Calculated properties

Crystal & Space group & Method & Remark & Energy of mixing ΔE_mix (reference states: TiSe and CrSe, both in space group P63/mmc) [meV/atom] \\
\hline
Cr1 Se2 Ti1 & P-31m & r²SCAN & doubtful: the cell and its end members may not have kept one structure & 2.943 \\